Simulation summary

At the DFT (LDA) level, neutral antisite selenium on the sulfur sublattice (site 4 of 4) in In8S6SeTe (Cm) (32-atom supercell, elemental reference states) (remark: doubtful: it includes the strain energy of another functional's geometry) shows a formation energy of 0.21 eV. At the DFT-PBEsol level, a neutral N interstitial in Mo (Im-3m) (32-atom cell, from the pure elements) (remark: doubtful) shows a formation energy of 0.35 eV.